## SiHCl3 on Si-precovered (8.9 nm⁻²), Si-terminated Mo3Si(110), slab cell with a surface area of 1.35 nm²
rev-vdW-DF2 results
Bader charge on the adsorbate (net): -0.05 e
change in work function due to adsorption: -0.24 eV
highest adsorbate normal-mode frequency (harmonic approximation): 2235 cm-1

## SiHCl2 on Si-precovered (13.7 nm⁻²), Si-terminated NbSi2(10-12), slab cell with a surface area of 1.53 nm²
rev-vdW-DF2 results
remark: the surface itself rearranges; the layer has a lower arrangement that the search missed
Bader charge on the adsorbate (net): -0.23 e
change in work function due to adsorption: 0.24 eV
highest adsorbate normal-mode frequency (harmonic approximation): 2158 cm-1

## SiH4 adsorbate on Ru(0001) with a preadsorbed Me-amd density of 3.1 nm⁻², 1.59 nm² cell, Me-amd: N,N'-dimethylacetamidinate
rev-vdW-DF2 results
remark: an adsorbed state may be short-lived; it may split as it lands
Bader charge on the adsorbate (net): 0.10 e
change in work function due to adsorption: 0.14 eV
highest adsorbate normal-mode frequency (harmonic approximation): 2051 cm-1

## aluminum adatom on aluminum-precovered rhodium (211) (5.6 × 10¹⁴ preadsorbed atoms/cm²), slab cell with a surface area of 1.07 nm²
rev-vdW-DF2 results
Bader charge on the adsorbate (net): 1.05 e
change in work function due to adsorption: -0.14 eV
highest adsorbate normal-mode frequency (harmonic approximation): 292 cm-1